Computed values

Cu₄Sc₂SiGeC₂ in Amm2, #38 by r²SCAN+rVV10 => DOS within ~0.2 eV of EF 0.399 states/eV per atom
WTaS₂Se₂ in P3̄m1, #164 by LDA => mean atomic volume 19.0 Å³ per atom
BaTeWO₆ in P3, #143 by MS2 (remark: doubtful: it includes the strain energy of another functional's geometry) => formation enthalpy -2.09 eV per atom
B₅N₃As₂ in Cm, #8, (001)-plane biaxial strain: +1% by PBEsol => mean atomic volume 8.7 Å³ per atom
SiO₂ in P6₃22, #182, uniaxial strain ε = -1.6% along [112̄0] by HSE06 => ρ 2.115 g/cm³, mean nearest-neighbour (NN) spacing 1.604 Å, shortest bond length from O to its first coordination sphere 1.601 Å, longest O bond length in the first coordination shell 1.609 Å [observed: unstrained SiO2 (amorphous, fused quartz): density 2200 kg/m³ (298 K)]
Pd₆Se in R3̄m, #166, in the Pd₆Te lattice by rev-vdW-DF2 => DOS within ~0.2 eV of EF 0.831 states/eV per atom
NdSb₂O₄Cl in P4/mmm, #123 by MACE-MPA-0 (machine-learned potential) => G_Hill 19.93 GPa, Hill Young's modulus EH 55.04 GPa, elastic modulus C11 165.2 GPa, elastic modulus C12 89.92 GPa, elastic modulus C13 35.79 GPa, elastic modulus C33 92.45 GPa
Sc2CoAs in Amm2 by PBEsol => lowest zone-center optical phonon frequency (negative if imaginary) 111.7 cm^-1